When gaseous SnCl3(OH) (name: trichloro(hydroxo)tin) is calculated with ωB97X-D3(BJ), the maximum Cl–Sn–O valence angle is 110 degrees.
When gaseous SnCl3(OSiMe3)⁻ (doublet, anion of: trichloro(trimethylsiloxo)tin) is calculated with ωB97X-D3(BJ), the maximum Cl–Sn–O valence angle is 100 degrees.
When gaseous SnCl3(OSiH3)⁺ (doublet, cation of: trichloro(siloxo)tin) is calculated with ωB97X-D3(BJ) (remark: the ion is at best metastable), the maximum Cl–Sn–O valence angle is 102 degrees.